Simulation summary

Crystal, Symmetry, Theory, Remark, Result
TiAl, "R-3m, no. 166", PBE, -, V/N 16.8 A^3/atom
Ca2ZrTiO6, P4/mmm, PBE, doubtful, hole effective mass (harmonic mean over directions) 1.455 m_e
Mo2MnB2, "P4/mbm, no. 127", PBEsol, not the ground state, V/N 10.4 A^3/atom
In2Ga2SSe3, "P3m1, no. 156", PBE+D3(BJ), -, lattice constant a 3.855 Å; unit-cell parameter c 16.26 Å; ρ 5.063 g cm⁻³; mean NN distance 2.539 Å